- Pt2RhCoAl4 in Cmmm: PBEsol+DMFT largest persistent d-electron local moment in the paramagnet 0.218 μB, highest instantaneous on-site magnetic moment of the d electrons 1.364 μB, quasiparticle mass enhancement 1.212
- Pt7Co in I4/mmm, -0.8% biaxial strain in the (001) plane: EAM (force field) average volume per atom 14.4 Å^3/atom